Simulation summary

Compound, Symmetry, System, Theory, Remark, Manganese-55 hyperfine tensor eigenvalue closest to zero [MHz], ⁵⁵Mn principal hyperfine coupling constant of intermediate magnitude [MHz], ⁵⁵Mn hyperfine matrix eigenvalue with the largest absolute value [MHz], Core contribution to the isotropic hyperfine coupling A_iso(⁵⁵Mn) [MHz]
wurtzite gallium(III) nitride, P6_3mc, "pair made of a F interstitial and a Mn-on-Ga substitution, charge -1, spin 2, about Cs symmetry, nucleus: Mn with 1 F at 1.82 Å and 4 N at 1.95 to 2.08 Å, part of the defect and with the most spin", HSE06 hybrid DFT, "transition-metal guests' couplings missed their lab check; the orbital term is left out, and may be large", -70.6, -72.7, -165, -236